DFT results

Crystal	Space group	Case	Method	Atomic volume [A^3/atom]
PbZn2O3	Immm	at 10 GPa	AM05	12